{"compound": "selenospinel CuRh2Se4", "system": "-0.8% (001) biaxial strain", "method": "r²SCAN", "volume [Å³/atom]": 19.4}
{"compound": "defect chalcopyrite zinc indium selenide", "system": "+0.75% (001) biaxial strain", "method": "GLLB-SC", "computed band gap [eV]": 2.04, "expt.": "unstrained ZnIn2Se4 (defect chalcopyrite, I-4): band gap 1.82 eV (298 K)"}
{"compound": "NaLaTi2O6", "space_group": "P4/mmm", "method": "PBEsol", "volume [Å³/atom]": 11.5}
{"compound": "InFeO3", "space_group": "No. 161", "system": "nonmagnetic calculation", "method": "PBE", "density of states within about 0.2 eV of the Fermi level [states/eV per atom]": 1.195}
{"compound": "AgIn", "space_group": "C2/m", "system": "+1.5% biaxial strain in the (001) plane", "method": "PBEsol", "lowest optical phonon at the zone centre (negative if imaginary) [cm⁻¹]": 68.96}
{"compound": "Hf2Zr3TiN6", "space_group": "Cm", "system": "+1% biaxial strain in the (001) plane", "method": "PET-MAD-S 1.6 (machine-learned potential)", "energy relative to the unstrained cell [meV/atom]": 3.128, "mean in-plane stress, positive in tension [GPa]": 4.280}
{"compound": "MnNiSSe", "space_group": "No. 26", "method": "PBEsol", "lattice constant a [Å]": 3.723, "lattice constant b [Å]": 5.599, "lattice constant c [Å]": 6.521, "density [g/cm³]": 5.489, "mean distance to the nearest neighbour [Å]": 2.208, "shortest distance from Se to its first shell of neighbours [Å]": 2.348}
{"compound": "NbAl", "space_group": "No. 123", "method": "r²SCAN", "volume [Å³/atom]": 16.7}
{"compound": "Y2Pt8GaAl", "space_group": "No. 65", "method": "PBE", "density of states within about 0.4 eV of the Fermi level [states/eV per atom]": 0.389}
{"compound": "Cu2O", "space_group": "Pn-3m", "system": "+6.75% shear strain between [001] and [110]", "method": "PBEsol", "remark": "doubtful", "shear stress [GPa]": 0.296}
{"compound": "Y6ScGaN8", "space_group": "No. 12", "method": "WC", "remark": "doubtful: the gap is so narrow that the bands may be inverted", "hole mass (harmonic mean over directions) [m_e]": 0.417}
{"compound": "cubic perovskite lead metastannate", "space_group": "No. 221", "method": "r²SCAN", "formation energy [eV/atom]": -1.55}
{"compound": "Pb2BiNbO6", "space_group": "No. 38", "method": "SevenNet-0+D3(BJ) (machine-learned potential)", "volume [Å³/atom]": 17.1}
{"compound": "Ni6GaSi2", "space_group": "No. 189", "method": "PET-OMat-S (machine-learned potential)", "remark": "without LO-TO splitting", "highest zone-center phonon frequency [cm-1]": 386}
{"compound": "W3GeSi5", "space_group": "No. 42", "system": "at 5 GPa", "method": "PBEsol", "remark": "doubtful", "density of states within about 0.2 eV of the Fermi level [states/eV per atom]": 0.091}
{"compound": "W3Nb2", "space_group": "No. 139", "method": "LAK", "volume [Å³/atom]": 17.2}
{"compound": "BiScSeTe2", "system": "2D sheet, uniaxially strained by +2.4% along a shortest lattice vector", "method": "PBE", "electron affinity [eV]": 4.68}
{"compound": "GaAl2P3", "space_group": "No. 156", "method": "LDA", "volume [Å³/atom]": 19.9}
{"compound": "LiAgB2Si2", "space_group": "P-3m1", "method": "BLYP", "volume [Å³/atom]": 14.7}
{"compound": "Y2Sc3AlN6", "space_group": "No. 156", "method": "SevenNet-l3i5 (machine-learned potential)", "formation energy [eV/atom]": -1.66}
{"compound": "LuNbSe4", "space_group": "P-6m2", "system": "+1% biaxial strain in the (0001) plane", "method": "PBE+D3(BJ)", "strain normal to the (0001) plane [%]": -0.715}
{"compound": "GeSiCSn", "space_group": "Pmm2", "system": "at 8 GPa", "method": "PBEsol", "volume [Å³/atom]": 16.6}
{"compound": "TiMoRu6", "space_group": "No. 187", "system": "+1.6% (11-20) biaxial strain", "method": "PBEsol", "volume [Å³/atom]": 14.0}
{"compound": "bismuth dioxide (BiO2)", "space_group": "No. 136", "system": "uniaxial strain ∥ [001]: +3.6%", "method": "r2SCAN+SOC", "density of states within about 0.2 eV of the Fermi level [states/eV per atom]": 0.347}
{"compound": "Ti2V6AgO13", "space_group": "P1", "method": "PBE+U", "largest spin moment on one atom [μB]": 2.520}
{"compound": "HfGeSi2O8", "space_group": "No. 44", "system": "+2% (001) biaxial strain", "method": "PBEsol", "longest distance from Si to its first shell of neighbours [Å]": 2.061, "strain normal to the (001) plane [%]": -1.094}
{"compound": "CoNi2Sn6", "space_group": "No. 71", "method": "PET-OMat-S (machine-learned potential)", "formation energy [eV/atom]": -0.15}
{"compound": "vanadium nitride (VN)", "space_group": "No. 194", "method": "PBEsol", "density of states within about 0.2 eV of the Fermi level [states/eV per atom]": 0.461, "mean Fermi velocity [10⁵ m/s]": 2.790}
{"compound": "calcium hydride fluoride (CaHF)", "space_group": "No. 216", "method": "SevenNet-l3i5 (machine-learned potential)", "formation energy [eV/atom]": -2.24}
{"compound": "Ba2SrTi3O9", "space_group": "Pmm2", "method": "PBE", "volume [Å³/atom]": 13.0}
{"compound": "Al2PAs", "space_group": "Pmn21", "system": "on the lattice of Ga2PAs", "method": "SCAN", "remark": "doubtful", "mean electron effective mass [m_e]": 0.32}
{"compound": "W3S4Se2", "system": "2D sheet, both in-plane lattice constants changed by -1.2%", "method": "PBEsol", "remark": "doubtful", "electron affinity [eV]": 3.40}